Crystal & Case & Method & Remark & Hf-177 isotropic HFCC [MHz] & Axial part (A∥ − A_iso)/2 of the ¹⁷⁷Hf hyperfine tensor [MHz] \\
\hline
monoclinic HfO2 & Mg_Hf-Nb_Hf complex, charge -2, spin 1/2, about C1 symmetry, nucleus: Hf with 7 O at 2.06 to 2.27 Å, 3.28 Å from the atom with the most spin & DFT-HSE06 & hardly checked against measurements for such a metal; the isotropic part lacks core polarization & 9.73 & 0.27 \\